DFT results

α-cristobalite SiO2(101) with 4.9 single silanols per nm², band of the Si-O stretch of OH bonded to Hf and Si (one mode per cell) at the reacting site before the step O-HfCl3* + H2O → O-HfCl2(OH)* + HCl (earlier: HfCl4 binds at O-H and loses Cl as HCl), 1.6 nm² cell
functional: rev-vdW-DF2
remark: such values missed their lab check in r2SCAN+rVV10; less sure, as it couples to atoms that were held
harmonic vibrational frequency: 799 cm⁻¹